Simulation summary

crystal & system & functional & remark & stable charge state across the band gap of bixbyite In$_2$O$_3$ [e] \\
\hline
substitutional Ge on the In site near the amorphous Al$_2$O$_3$/bixbyite In$_2$O$_3$(001) interface & depth into In$_2$O$_3$ (bixbyite) from interface 1: 3.7 Å & TASK & one site in one model; shallow levels aren't counted & 1 \\